| formula | space group | case | method | remark | result |
|---|---|---|---|---|---|
| 3C-silicon carbide | F-43m, no. 216 | Al_C, charge state +3, 2 unpaired electrons, off-site Al resembling a vacancy-interstitial pair, free-carrier scattering neglected, defect concentration 1 × 10²⁰ cm⁻³ | PBEsol (partly with r2SCAN force constants) + T-matrix and Boltzmann transport | the same calculation in r2SCAN missed its lab check on dopants that give free carriers; the defect's scattering is probably a little low; leaves out scattering by the defect's spin or reorientation; may not be converged in the phonon mesh; from a small supercell, whose images affect the defect strongly | reduction of the lattice thermal conductivity at 300 K 68 %; added thermal resistivity at 300 K 4.4 m K/kW |
| rutile SnO2 | P42/mnm | Y on Sn's site, charge -1, no free-carrier scattering, 1e20 defects/cm³, averaged over directions | HSE06 (partly with r2SCAN force constants) + T-matrix and Boltzmann transport | the same calculation in r2SCAN missed its lab check on dopants that give free carriers; the defect's scattering is probably a little low | reduction of the lattice thermal conductivity at 300 K 14 %; added thermal resistivity at 300 K 3.3 m K/kW |
| zincite (zinc oxide) | - | S_O, direction-averaged, at a neutral defect density of 1e20 cm^-3 | HSE06 (partly with r2SCAN force constants) + T-matrix and Boltzmann transport | the same calculation in r2SCAN missed its lab check | reduction of the lattice thermal conductivity at 300 K 18 %; added thermal resistivity at 300 K 4.2 m K/kW |
| bixbyite indium oxide | - | Y_In, C2 site of the In sublattice, no net charge, 1x10^20 defects per cm^3 | PBEsol (partly with r2SCAN force constants) + T-matrix and Boltzmann transport | the same calculation in r2SCAN missed its lab check | reduction of the lattice thermal conductivity at 300 K 1.2 %; added thermal resistivity at 300 K 0.98 m K/kW |
| wurtzite AlN | P63mc | S on N's site, charge +1, no free-carrier scattering, 1e20 defects/cm³, averaged over directions | PBEsol (partly with r2SCAN force constants) + T-matrix and Boltzmann transport | the same calculation in r2SCAN missed its lab check on dopants that give free carriers; the defect's scattering is probably a little low | reduction of the lattice thermal conductivity at 300 K 45 %; added thermal resistivity at 300 K 2.6 m K/kW |
| diamond-cubic germanium | Fd-3m, no. 227 | Bi_Ge, q = +1, n_def = 1 × 10²⁰ cm⁻³, no scattering by free carriers | PBEsol (partly with r2SCAN force constants) + T-matrix and Boltzmann transport | the same calculation in r2SCAN missed its lab check on dopants that give free carriers; the host's gap nearly or wholly closes in this functional | reduction of the lattice thermal conductivity at 300 K 38 %; added thermal resistivity at 300 K 12 m K/kW |
| diamond cubic Si | Fd-3m | C on Si's site, neutral, 1e20 defects/cm³ | r2SCAN + T-matrix and Boltzmann transport | this method missed its lab check | reduction of the lattice thermal conductivity at 300 K 27 %; added thermal resistivity at 300 K 2.3 m K/kW |
| β-silicon nitride | P6₃/m, no. 176 | Sc_Si, charge state -1, free-carrier scattering neglected, defect concentration 1 × 10²⁰ cm⁻³, directionally averaged | HSE06 (partly with r2SCAN force constants) + T-matrix and Boltzmann transport | the same calculation in r2SCAN missed its lab check on dopants that give free carriers; the defect's scattering is probably a little low; this method makes the pure crystal's conductivity far too high; a defect's relative effect may be much too large | reduction of the lattice thermal conductivity at 300 K 60 % |
| zinc-blende gallium phosphide | F-43m, no. 216 | Oᵢ, q = -2, n_def = 1 × 10²⁰ cm⁻³, no scattering by free carriers | HSE06 (partly with r2SCAN force constants) + T-matrix and Boltzmann transport | the same calculation in r2SCAN missed its lab check on dopants that give free carriers; the defect's scattering is probably a little low | reduction of the lattice thermal conductivity at 300 K 64 %; added thermal resistivity at 300 K 15 m K/kW |
| ZnInGaO4 | R3m | vacancy on O's site, ordered model, (1 Ga + 3 Zn)-coordinated O site, neutral, 1e20 defects/cm³, averaged over directions | HSE06 (partly with r2SCAN force constants) + T-matrix and Boltzmann transport | the same calculation in r2SCAN missed its lab check; the real, disordered material conducts heat much less well; probably a little high, from the phonon mesh; a lower structure may have been missed; this charge state may not be the stable one | reduction of the lattice thermal conductivity at 300 K 22 %; added thermal resistivity at 300 K 11 m K/kW |
| cubic BAs | F-43m | interstitial Mg, charge +2, no free-carrier scattering, 1e20 defects/cm³ | PBEsol (partly with r2SCAN force constants) + T-matrix and Boltzmann transport | the same calculation in r2SCAN missed its lab check on dopants that give free carriers; from a small supercell, whose images affect the defect strongly | reduction of the lattice thermal conductivity at 300 K 87 %; added thermal resistivity at 300 K 5.2 m K/kW |
| diamond (carbon) | - | Al_C, q = -1, n_def = 1 × 10²⁰ cm⁻³, no scattering by free carriers | PBEsol (partly with r2SCAN force constants) + T-matrix and Boltzmann transport | the same calculation in r2SCAN missed its lab check on dopants that give free carriers | reduction of the lattice thermal conductivity at 300 K 66 %; added thermal resistivity at 300 K 0.85 m K/kW |
| zinc-blende gallium arsenide | F-43m, no. 216 | Mgᵢ, q = +2, n_def = 1 × 10²⁰ cm⁻³, no scattering by free carriers | PBEsol (partly with r2SCAN force constants) + T-matrix and Boltzmann transport | the same calculation in r2SCAN missed its lab check on dopants that give free carriers; the defect's scattering is probably a little low | reduction of the lattice thermal conductivity at 300 K 27 %; added thermal resistivity at 300 K 10 m K/kW |
| β-Ga2O3 | C2/m | vacancy on Ga's site, tetrahedral Ga site, charge -3, no free-carrier scattering, 1e20 defects/cm³, averaged over directions | PBEsol (partly with r2SCAN force constants) + T-matrix and Boltzmann transport | the same calculation in r2SCAN missed its lab check on dopants that give free carriers; the defect's scattering is probably a little low; the change in the bonds probably reaches beyond the atoms calculated; probably a little high, from the phonon mesh; a lower structure may have been missed; this charge state may not be the stable one | reduction of the lattice thermal conductivity at 300 K 27 %; added thermal resistivity at 300 K 22 m K/kW |
| α-alumina | R-3c, no. 167 | Ga_Al, direction-averaged, at a neutral defect density of 1e20 cm^-3 | HSE06 (partly with r2SCAN force constants) + T-matrix and Boltzmann transport | the same calculation in r2SCAN missed its lab check | reduction of the lattice thermal conductivity at 300 K 14 %; added thermal resistivity at 300 K 4.4 m K/kW |
| zinc-blende GeSi | F-43m | Pb on Si's site, ordered model, neutral, 1e20 defects/cm³ | PBEsol (partly with r2SCAN force constants) + T-matrix and Boltzmann transport | the same calculation in r2SCAN missed its lab check; the real, disordered material conducts heat much less well | reduction of the lattice thermal conductivity at 300 K 65 %; added thermal resistivity at 300 K 17 m K/kW |
| boron nitride | F-43m, no. 216 | Ge_B, q = +1, n_def = 1 × 10²⁰ cm⁻³, no scattering by free carriers | HSE06 (partly with r2SCAN force constants) + T-matrix and Boltzmann transport | the same calculation in r2SCAN missed its lab check on dopants that give free carriers; the defect's scattering is probably a little low; from a small supercell, whose images affect the defect strongly | reduction of the lattice thermal conductivity at 300 K 59 %; added thermal resistivity at 300 K 1.6 m K/kW |
| zinc-blende AlAs | F-43m | Sn on Al's site, charge +1, no free-carrier scattering, 1e20 defects/cm³ | PBEsol (partly with r2SCAN force constants) + T-matrix and Boltzmann transport | the same calculation in r2SCAN missed its lab check on dopants that give free carriers; the defect's scattering is probably a little low | reduction of the lattice thermal conductivity at 300 K 54 %; added thermal resistivity at 300 K 16 m K/kW |
| monoclinic ZrO2 | P21/c | vacancy on O's site, threefold O site, charge +2, no free-carrier scattering, 1e20 defects/cm³, averaged over directions | r2SCAN + T-matrix and Boltzmann transport | this method missed its lab check on dopants that give free carriers; the defect's scattering is probably a little low; the host's anharmonic force constants fit less well than usual; a lower structure may have been missed; this charge state may not be the stable one | reduction of the lattice thermal conductivity at 300 K 16 %; added thermal resistivity at 300 K 18 m K/kW |
| zinc-blende InP | F-43m | Li on In's site, charge -2, no free-carrier scattering, 1e20 defects/cm³ | HSE06 (partly with r2SCAN force constants) + T-matrix and Boltzmann transport | the same calculation in r2SCAN missed its lab check on dopants that give free carriers; the defect's scattering is probably a little low; the change in the bonds probably reaches beyond the atoms calculated | reduction of the lattice thermal conductivity at 300 K 65 %; added thermal resistivity at 300 K 26 m K/kW |
| magnesium oxide | Fm-3m, no. 225 | Nᵢ, q = -1, n_def = 1 × 10²⁰ cm⁻³, no scattering by free carriers | PBEsol (partly with r2SCAN force constants) + T-matrix and Boltzmann transport | the same calculation in r2SCAN missed its lab check on dopants that give free carriers; the defect's scattering is probably a little low; rough, as an atom is too loosely held to be harmonic | reduction of the lattice thermal conductivity at 300 K 40 %; added thermal resistivity at 300 K 12 m K/kW |
| wurtzite GaN | P63mc | Be on Ga's site, charge -1, no free-carrier scattering, 1e20 defects/cm³, averaged over directions | PBEsol (partly with r2SCAN force constants) + T-matrix and Boltzmann transport | the same calculation in r2SCAN missed its lab check on dopants that give free carriers; the defect's scattering is probably a little low | reduction of the lattice thermal conductivity at 300 K 33 %; added thermal resistivity at 300 K 2.2 m K/kW |
| monoclinic hafnium oxide | - | Liᵢ, charge state +1, free-carrier scattering neglected, defect concentration 1 × 10²⁰ cm⁻³, directionally averaged | HSE06 (partly with r2SCAN force constants) + T-matrix and Boltzmann transport | the same calculation in r2SCAN missed its lab check on dopants that give free carriers; the defect's scattering is probably a little low; the host's anharmonic force constants fit less well than usual; rough, as an atom is too loosely held to be harmonic | reduction of the lattice thermal conductivity at 300 K 9.4 %; added thermal resistivity at 300 K 8.0 m K/kW |
| zinc-blende indium arsenide | - | Si_In, q = +1, n_def = 1 × 10²⁰ cm⁻³, no scattering by free carriers | r2SCAN + T-matrix and Boltzmann transport | this method missed its lab check on dopants that give free carriers; the defect's scattering is probably a little low; the host's gap nearly or wholly closes in this functional | reduction of the lattice thermal conductivity at 300 K 29 %; added thermal resistivity at 300 K 17 m K/kW |
| argutite (germanium dioxide) | - | Hf_Ge, direction-averaged, at a neutral defect density of 1e20 cm^-3 | HSE06 (partly with r2SCAN force constants) + T-matrix and Boltzmann transport | the same calculation in r2SCAN missed its lab check | reduction of the lattice thermal conductivity at 300 K 29 %; added thermal resistivity at 300 K 7.6 m K/kW |
| zinc-blende aluminum phosphide | F-43m, no. 216 | Na_Al, q = -2, n_def = 1 × 10²⁰ cm⁻³, no scattering by free carriers | HSE06 (partly with r2SCAN force constants) + T-matrix and Boltzmann transport | the same calculation in r2SCAN missed its lab check on dopants that give free carriers; the defect's scattering is probably a little low | reduction of the lattice thermal conductivity at 300 K 57 %; added thermal resistivity at 300 K 12 m K/kW |